1. CuSnSb<sub>2</sub> (110) (I-42d, #122), 4.3 Å thick: HSE06 work function 4.7 eV
2. Ti<sub>2</sub>PtNi<sub>2</sub> (100) (P4/mbm, #127), 10.1 Å thick: LDA work function 3.8 eV
3. Sr<sub>2</sub>RuH<sub>6</sub> (Fm-3m, #225): LDA longitudinal speed of sound in a polycrystal 4.777 km/s, transverse speed of sound in a polycrystal 2.774 km/s, elastic Debye temperature 406.6 K
4. 1T-NbS<sub>2</sub>, vanadium on the Nb site, 1 out of 9: HSE06+D3(BJ) (remark: doubtful) net spin moment of the cell 2.668 μB
5. K2SrCr2O8 (R-3m), neutral Sr vacancy, 52-atom cell, from the pure elements: HSE06 (remark: doubtful: it includes the strain energy of another functional's geometry) formation energy 12.5 eV
6. TaNbNi<sub>2</sub>Pt<sub>2</sub> (Pmm2, #25): HSE06 density of states within about 0.4 eV of the Fermi level 0.470 states/eV per atom
7. CeRu4Sn6 (I-42m): SevenNet-0 (machine-learned potential) formation energy -0.4 eV per atom
8. SrNi2Al9 (P6/mmm): AM05 density of states within about 0.4 eV of the Fermi level 0.321 states/eV per atom